{"compound": "Ta", "space_group": "Im-3m", "system": "unsupported (111) film with a thickness of 2.96 nm, made, 31-layer slab", "method": "r²SCAN", "remark": "not checked against measurements; magnetic here, unlike the bulk, perhaps spuriously", "excess energy over the bulk crystal (0 K) [eV/atom]": 0.223, "excess energy per nominal surface area (0 K) [J/m²]": 2.93}
{"compound": "chlorinated alpha-Al2O3(0001), terminal Cl at 5.1 per nm² and bridging OH at 5.1 per nm²", "system": "reaction O-H* + Si2Cl6 → O-Si(SiCl3)Cl2* + HCl (first ligand exchange; SiCl3 = trichlorosilyl), cell area 1.37 nm²", "method": "r2SCAN+rVV10", "highest occupied level of the slab (before the step, relative to vacuum) [eV]": -8.77, "lowest unoccupied level of the slab (before the step, relative to vacuum) [eV]": -2.81, "highest occupied level of the slab (after the step, with any gaseous product gone, relative to vacuum) [eV]": -7.89, "lowest unoccupied level of the slab (after the step, with any gaseous product gone, relative to vacuum) [eV]": -3.53}
{"compound": "SiC", "space_group": "P63mc", "system": "decohesion between adjacent (01-12) planes, 4H polytype, a corrugated cut whose sides interlock by 0.10 Å, with C outermost on one side and Si on the other", "method": "PBEsol on rescaled r2SCAN geometries", "remark": "not checked against measurements; may be of another magnetic state", "peak traction (in rigid separation, estimated at r2SCAN's peak opening) [GPa]": 67.7}
{"compound": "amorphous Ga-Zn mixed oxide with a molar Ga-to-Zn ratio of 1:2", "system": "Ga atom (bonded to 4 O; 3.97 Å from the defect) at an O vacancy (charge 0; the missing O was bonded to 1 Ga and 2 Zn; nearest metals Zn at 1.3 Å, Ga at 1.6 Å, Zn at 2.2 Å, Zn at 3.4 Å and Ga at 3.4 Å)", "method": "r²SCAN", "remark": "not checked against measurements; a learned potential made the glass; with the core hole its sign may differ", "initial-state Ga 1s binding-energy shift (relative to its element's mean in the defect-free film) [eV]": 0.18, "initial-state Ga 1s binding-energy shift (relative to the same atom without the defect) [eV]": -0.05}
{"compound": "the reaction CH2CHCH2* → CH2CHCH* + H* on Co/Si-terminated CoSi(100) precovered with 13.7 Si per nm²", "system": "1.17 nm² cell", "method": "rev-vdW-DF2", "remark": "the surface itself rearranges; the layer rearranges into a higher form than its reference, and a lower one may exist", "C-H distance in the transition state (breaking bond) [Å]": 1.90, "magnitude of the transition state's imaginary frequency (rigid slab) [cm-1]": 609, "net Bader charge on the adsorbate in the transition state [e]": -2.34, "zero-point correction to the forward barrier [eV]": -0.19}
{"compound": "amorphous In-Zn mixed oxide with a molar In-to-Zn ratio of 5:1", "system": "In atom (bonded to 4 O; 3.07 Å from the defect) at interstitial H (charge +1; as a hydroxyl; nearest metals In at 2.6 Å, In at 2.7 Å, In at 2.8 Å, In at 2.9 Å and In at 3.1 Å)", "method": "LAK on r2SCAN geometries", "remark": "such values missed their lab check, which had only other elements; a learned potential made the glass", "quadrupole coupling C_Q of ¹¹⁵In [MHz]": 195}
{"compound": "the gas-phase protolysis SiHCl3 + CH3C(O)OH → SiCl3OC(CH3)(O) + H2", "method": "ωB97X-D3(BJ)", "Si-H distance (reacting bond in the first reactant) [Å]": 1.47, "Si-H Mayer bond order (reacting bond in the first reactant)": 0.94, "Hirshfeld charge on the Si in the first reactant [e]": 0.35, "H-O distance (reacting bond in the second reactant) [Å]": 0.97, "H-O Mayer bond order (reacting bond in the second reactant)": 0.95}
{"compound": "heavily sulfur-doped 3C-SiC (F-43m, doping concentration 1.5×10²¹ cm⁻³, 3.12% C-site substitution)", "system": "regularly spaced neutral dopants, constrained to the pristine r2SCAN cell, no SO coupling", "method": "HSE06 on r2SCAN geometries", "remark": "this method missed its lab check", "calculated change in the band gap (undoped host with as many electrons in jellium) [eV]": -0.103, "optical effective mass (undoped host with as many electrons in jellium) [m_e]": 0.393, "unscreened plasma energy (undoped host with as many electrons in jellium) [eV]": 3.25}
{"compound": "the aqueous cleavage of the Si-O bond of Si(OSiH3)(OH)2-OSiH3 (a cluster model of SiO2) by HF2⁻", "system": "no further explicit waters, etchant at 1 mol/L, associative path", "method": "ωB97M-V/SMD//B3LYP-D4", "remark": "this method missed its lab check; the change with temperature is unreliable; with so few waters the barrier may be far off", "Gibbs energy barrier at 80 °C (largest rise from the reactants or any minimum reached first) [kJ/mol]": 40.3, "log10 of the Eyring rate per bond in s⁻¹ (80 °C, 1 mol/L of etchant)": 6.9}
{"compound": "diamond-cubic Si (Fd-3m) with 3.12% of its atoms replaced by O (1.5×10²¹ cm⁻³)", "system": "host at its undoped r2SCAN lattice constants, regularly spaced neutral dopants with local mm2 symmetry, without spin-orbit effects", "method": "HSE06 on r2SCAN geometries", "remark": "not checked against measurements; the host is distorted throughout the cell", "band velocity relative to the undoped band's (corrected for the array's band folding, conduction band, at the level that one electron per dopant would reach)": 0.89, "spectral weight kept by the unfolded band (conduction band, at the level that one electron per dopant would reach) [%]": 66, "share of the band on O (conduction band, at the level that one electron per dopant would reach) [%]": 2.7, "share of the band on the replaced atom before doping (conduction band, at the level that one electron per dopant would reach) [%]": 3.1}
{"compound": "the reaction Hf(HN(CH3)2)(N(CH3)2)(NH2)* → Hf(N(CH3)2)(NH2)* + HN(CH3)2* on Hf/N-terminated HfN(100)", "method": "harmonic transition-state theory on rev-vdW-DF2", "remark": "this method missed its lab check on barriers; the barrier may be too low, as DFT didn't follow the whole path", "log10 of the forward rate constant in s⁻¹ (200 °C)": 6.9, "log10 of the forward rate constant in s⁻¹ (300 °C)": 8.0, "log10 of the forward rate constant in s⁻¹ (400 °C)": 8.8, "log10 of the backward rate constant in s⁻¹ (300 °C, per site at unit coverages)": 7.1}
{"compound": "2H-MoTe2", "space_group": "P63/mmc", "system": "F on Te's site, with the pure elements as reservoirs", "method": "rev-vdW-DF2 with HSE06 band edges", "remark": "not checked against measurements", "formation energy with Fermi level in mid gap [eV]": -1.08, "most stable charge with Fermi level in mid gap [e]": 1}